With DFT-PBEsol, we obtain for GaAl2P2N (space group P3m1) (remark: without LO-TO splitting) a top optical phonon of 660 cm⁻¹.